DFT results

According to r2SCAN, GeO$_{2}$ doped to 10^15 cm⁻³ with aluminum, grown at 1300 °C in 10^0 bar of hydrogen with the anion chemical potential a fraction 1 of the way from the anion-poor to the anion-rich limit, and subsequently annealed at 1100 °C (remark: hydrogen from H2 or its compound with the anion, whichever gives it the lower chemical potential) has a Fermi level at 300 K of 0.275 eV, an acceptor level of 0.112 eV, a log10 of the solubility per cm³ of 20.85 and a supersaturation of -2.85 eV.